DFT results

We ran rev-vdW-DF2 on Co(CH₃N(CH₂)CH₂CH₂N(CH₃)CH₃)Cl₂/CoAl(110) (Al/Co-terminated) and found that its shortest interfacial Co–Al bond, adsorbate Co to surface Al is 2.44 Å, its shortest adsorbate-surface Co-Co bond length is 2.55 Å, its shortest interfacial C–Co bond, adsorbate C to surface Co is 2.03 Å, its shortest interfacial H–Co bond, adsorbate H to surface Co is 1.69 Å, its shortest interfacial Cl–Co bond, adsorbate Cl to surface Co is 2.29 Å and its shortest interfacial Cl–Al bond, adsorbate Cl to surface Al is 2.54 Å.